DFT results

Cu3V2O8 (space group P21/c), (010) surface, ending in O (out of CuO) over Cu (out of CuO), O, V, CuO4, V, O and CuO, from the bulk band edges by hybrid DFT (HSE06) -> ionization potential 7.33 eV
CuBSeS (space group Cc), (20-1)-oriented surface, outermost layer Se, subsurface B, from the bulk band edges by DFT (r2SCAN) -> ionization potential 4.96 eV
Sn3(PO4)F3 (space group R3), (11-20) surface, ending in F over Sn, from the bulk band edges by DFT (r2SCAN) -> ionization potential 6.51 eV
Ag2GeTe3 (space group Cmc21), (110) surface, ending in GeTe2 over Ag, from the bulk band edges by r2SCAN+rVV10 -> ionization potential 5.08 eV
BaCu(SeO3)2 (space group Pmn21), (100) surface, ending in Cu over 2 O, from the bulk band edges by DFT (r2SCAN) -> ionization potential 6.43 eV
apatite-type Mn<sub>3</sub>Ba<sub>5</sub>O<sub>12</sub>F, (10-11)-oriented surface, outermost layer a half layer of O, subsurface Ba, a half layer of O and O, from the bulk band edges by r2SCAN+U -> ionization potential 4.58 eV
Sr14Al8Ge3 (space group R-3), (10-11) surface, ending in half a plane of Sr over Al, from the bulk band edges by hybrid DFT (HSE06) -> ionization potential 2.99 eV
spinel CdLu<sub>2</sub>S<sub>4</sub>, (111)-oriented surface, outermost layer a half layer of Lu, subsurface Cd, from the bulk band edges by hybrid DFT (HSE06) -> ionization potential 5.24 eV
Co<sub>2</sub>MgS<sub>4</sub> (space group Fd-3m), (110)-oriented surface, outermost layer MgCoS<sub>2</sub>, subsurface S, from the bulk band edges by hybrid DFT (HSE06) -> ionization potential 5.78 eV
AgBS<sub>2</sub> (space group C2/c), (11-1)-oriented surface, outermost layer S, subsurface B, from the bulk band edges by hybrid DFT (HSE06) -> ionization potential 6.03 eV
ordered Sr<sub>0.5</sub>Ca<sub>0.5</sub>ZnF<sub>4</sub> (space group I-4), (112)-oriented surface, outermost layer F, subsurface F and F, from the bulk band edges by DFT (r2SCAN) -> ionization potential 8.95 eV
LaSi<sub>3</sub>N<sub>5</sub> (space group P2<sub>1</sub>2<sub>1</sub>2<sub>1</sub>), (010)-oriented surface, outermost layer La, subsurface N, Si and N, from the bulk band edges by hybrid DFT (HSE06) -> ionization potential 4.21 eV
BaY2S4 (space group Pnma), (100) surface, ending in Ba over S, from the bulk band edges by r2SCAN+rVV10 -> ionization potential 4.54 eV
IrSbS (space group Pca2<sub>1</sub>), (100)-oriented surface, outermost layer SbS, subsurface Ir, from the bulk band edges by hybrid DFT (HSE06) -> ionization potential 5.86 eV
CsYP2O7 (space group P21/c), (010) surface, ending in O over O, from the bulk band edges by hybrid DFT (HSE06) -> ionization potential 6.85 eV
MgTeO<sub>4</sub> (space group P2/c), (001)-oriented surface, outermost layer O, subsurface O and MgTe, from the bulk band edges by DFT (r2SCAN) -> ionization potential 8.02 eV
AgInSeS (space group Cc), (110) surface, ending in S over In, S and In, from the bulk band edges by r2SCAN+rVV10 -> ionization potential 5.98 eV
UPt<sub>3</sub>Rb<sub>2</sub>S<sub>6</sub> (space group Fmmm), (010)-oriented surface, outermost layer a half layer of Rb, subsurface Rb, from the bulk band edges by DFT (r2SCAN) -> ionization potential 2.83 eV
Ba<sub>3</sub>As<sub>14</sub> (space group P2<sub>1</sub>/c), (011)-oriented surface, outermost layer As, subsurface a half layer of As, Ba, As, As and 2 As, from the bulk band edges by hybrid DFT (HSE06) -> ionization potential 5.06 eV
SnAg<sub>2</sub>Te<sub>2</sub>Se (space group Cmc2<sub>1</sub>), (110)-oriented surface, outermost layer SnTeSe, subsurface Ag, from the bulk band edges by r2SCAN+rVV10 -> ionization potential 5.21 eV
Cd3Se2S (space group Cc), (13-3) surface, ending in Cd3Se2S over Cd3Se2S, from the bulk band edges by r2SCAN+rVV10 -> ionization potential 6.08 eV
AlTiW2O8 (space group P-1, #2), (100) facet, outermost layer 4 O, subsurface AlTiW2, from the bulk band edges by r2SCAN+U -> ionization potential 5.53 eV
SiAsSe<sub>3</sub> (space group R-3), (0001)-oriented surface, outermost layer 3 Se, subsurface Si, from the bulk band edges by r2SCAN+rVV10 -> ionization potential 5.32 eV
Lu<sub>6</sub>Ge<sub>4</sub>O<sub>17</sub> (space group P2/c), (10-1)-oriented surface, outermost layer O (out of LuO<sub>3</sub>), subsurface O, Ge, Lu, 2 O, LuO<sub>2</sub> (out of LuO<sub>3</sub>) and LuO, from the bulk band edges by DFT (r2SCAN) -> ionization potential 7.20 eV
orthorhombic VCrO<sub>4</sub>, (001)-oriented surface, outermost layer a half layer of Cr, subsurface O, from the bulk band edges by hybrid DFT (HSE06) -> ionization potential 7.46 eV
ordered BaZr<sub>0.75</sub>Ti<sub>0.25</sub>O<sub>3</sub> (space group P4/mmm), (101)-oriented surface, outermost layer a half layer of BaO, subsurface ZrO<sub>2</sub>, BaO and TiO<sub>2</sub>, from the bulk band edges by hybrid DFT (HSE06) -> ionization potential 5.59 eV
CsH<sub>3</sub>P<sub>2</sub>O<sub>6</sub> (space group P-1), (010)-oriented surface, outermost layer H (out of CsH), subsurface a half layer of H<sub>2</sub>O<sub>2</sub> and O, from the bulk band edges by hybrid DFT (HSE06) -> ionization potential 8.37 eV
SnCaBa<sub>2</sub>S<sub>4</sub> (space group P2/m), (001)-oriented surface, outermost layer a half layer of BaSn, subsurface S, from the bulk band edges by r2SCAN+rVV10 -> ionization potential 2.86 eV
cubic SrHfO3 (space group Pm-3m), (210) surface, ending in SrO over HfO2, from the bulk band edges by DFT (r2SCAN) -> ionization potential 4.40 eV
NiCsCl<sub>3</sub> (space group P6<sub>3</sub>/mmc), (11-20)-oriented surface, outermost layer Cl, subsurface CsNiCl, from the bulk band edges by hybrid DFT (HSE06) -> ionization potential 7.72 eV
Cr<sub>2</sub>NiCuO<sub>8</sub> (space group C2/m), (112)-oriented surface, outermost layer O, subsurface 2 O, from the bulk band edges by r2SCAN+U -> ionization potential 7.25 eV
VTmO<sub>4</sub> (space group I4<sub>1</sub>/amd), (100)-oriented surface, outermost layer O, subsurface TmVO<sub>2</sub>, from the bulk band edges by hybrid DFT (HSE06) (remark: 4f levels left out) -> ionization potential 8.80 eV